InSbGeTe4 (R3m), +2% biaxial strain in the (0001) plane, other dimensions held by rVV10 (remark: without LO-TO splitting) => highest optical phonon frequency at Γ 149 1/cm
rhombohedral SrCO3 (R3m), ε_[0001] = +1.5%, uniaxial by DFT-PBEsol => lowest optical phonon frequency at Γ (imaginary shown as negative) 109.1 1/cm
rhombohedral CsCu2BiCl6 (R-3), ε_[0001] = -1%, uniaxial by EV93 => calculated E_gap 2.17 eV
TiRu2RhAl2 (Cmmm), +2.4% uniaxial strain along [010], other dimensions held by DFT (LDA) => density of states within about 0.2 eV of the Fermi energy 0.428 states/eV per atom
Hf3MoC2Si2 (P3m1) by r²SCAN+rVV10 => density of states within about 0.2 eV of the Fermi energy 0.314 states/eV per atom
tetragonal CuAuSn (P4_2/mmc) by SevenNet-0 (machine-learned potential) (remark: doubtful: it relaxed to a cell whose proportions differ from the given one's by over 8%) => volume 20.0 A^3/atom
monoclinic Cu4Hg2SiGeS8 (Pm), ε_[100] = +1%, uniaxial by r²SCAN+SOC => calculated smallest direct gap 0.538 eV
CsLi2TaS4 (I-42m) by Hartree-Fock => volume 29.5 A^3/atom
orthorhombic GaB3N2Sb2 (Imm2) by rev-vdW-DF2 => volume 16.7 A^3/atom
monoclinic TiTe3 (P2_1/m) by DFT (LDA) => volume 25.3 A^3/atom
monoclinic Ga2TeS (C2/m) by PET-OMat-S+D3(BJ) (machine-learned potential) => bulk modulus B0 28 GPa
tetragonal Au2CdSiSe4 (I-42m) by HSEsol => electron effective mass m* 0.05 m_e
orthorhombic ZnV2O6 (Amm2), under 4 GPa by DFT-r2SCAN (remark: doubtful: the result may have an error that comes from the set-up or the analysis) => maximum first-shell V–neighbour separation r_max 1.834 angstrom
rhombohedral InBNAs (R3m), under +4.5% shear between [1-100] and [0001] by HISS (remark: doubtful) => calculated E_gap 0.49 eV
hexagonal ZrAl2 (P6/mmm), -4.5% axial strain along [1-100] at fixed cross-section by DFT-r2SCAN => avg. NN distance rNN 2.604 angstrom, shortest center-to-vertex distance in the Zr coordination polyhedron 2.898 angstrom, maximum first-shell Zr–neighbour separation r_max 3.199 angstrom
monoclinic SrZnTeO5 (C2/c) by DFT-PBEsol (remark: without LO-TO splitting) => highest optical phonon frequency at Γ 755 1/cm
tetragonal PdAu2In (P4/mmm) by PET-OMat-S (machine-learned potential) => lowest optical phonon frequency at Γ (imaginary shown as negative) 65.28 1/cm
tetragonal HfZr3Pd2 (P4mm), under 8 GPa by DFT-HSE06 => density of states within about 0.2 eV of the Fermi energy 0.469 states/eV per atom
tetragonal LuZrTi2P2 (I4mm), +0.75% (001) biaxial strain by DFT-r2SCAN => out-of-plane strain ε⊥ for the (001) orientation -0.424 %
orthorhombic Ti2PtPd (Cmmm) by vdW-DF-cx => density of states within about 0.2 eV of the Fermi energy 1.122 states/eV per atom, average electron speed at the Fermi level 3.721 10⁵ m/s
triclinic Si3GeTe4I4 (P1), -2.25% (010) biaxial strain, out-of-plane dimension fixed by DFT (LDA) => calculated E_gap 0.54 eV
tetragonal Ti2WCu (P4/mmm) by PBEsol+DMFT => largest lasting magnetic moment of any d shell in the paramagnetic regime 0.107 Bohr magnetons, largest equal-time local magnetic moment of any d shell 1.622 Bohr magnetons, QP mass enhancement 1.102
cubic TiPtSi (F-43m), +2% (110) biaxial strain by DFT-r2SCAN => E(ε) − E(0) 12.44 meV atom⁻¹, half-trace of the in-plane stress tensor (compression negative) 5.871 GPa
trigonal TiZr3SSe7 (P3m1), -0.5% (0001) biaxial strain by PBEsol+DMFT => largest lasting magnetic moment of any d shell in the paramagnetic regime 0.071 Bohr magnetons, largest equal-time local magnetic moment of any d shell 1.442 Bohr magnetons
monoclinic Cu2HgSnSTe3 (Cm), under 1.5 GPa by DFT-HSE06 (remark: doubtful) => calculated smallest direct gap 0.512 eV
orthorhombic SrCaSnO4 (Pmc2_1) by HISS => bulk modulus B0 132 GPa
tetragonal CsMg4As3 (P4/mmm) by DFT-PBEsol (remark: doubtful) => average electronic part of the relative permittivity 7.687, isotropically averaged refractive index n(λ → ∞) 2.772
hexagonal NaAcSbH (P-6m2), ε_[0001] = +2%, uniaxial by DFT-HSE06 => calculated E_gap 1.45 eV
LiSrRhF6 (P312) by HISS => volume 13.9 A^3/atom
orthorhombic SnH3Cl (Cmc2_1), under 4 GPa by r²SCAN+D3(BJ) (remark: without LO-TO splitting) => highest optical phonon frequency at Γ 2081 1/cm
cubic LaYInZn (F-43m) by DFT-PBEsol (remark: without LO-TO splitting) => highest optical phonon frequency at Γ 136 1/cm
tetragonal HfPdCuSi2 (I-4m2) by MACE-MPA-0 (machine-learned potential) => elastic modulus C44 73.10 GPa, Poisson's ratio from the Hill-averaged bulk and shear moduli 0.332, polycrystalline longitudinal elastic wave velocity vl 5.238 km/s, aggregate shear-wave velocity VS 2.629 km/s, Debye temperature from elastic constants 357.4 K